compound, symmetry, functional, result
AlSe (aluminum monoselenide), "Immm, No. 71", rMS-RPBEl, density of states within about 0.4 eV of the Fermi energy 0.404 states/eV per atom
DyAu3Ga2, "P6/mmm, No. 191", HSE06, maximum site-projected spin moment 4.391 μB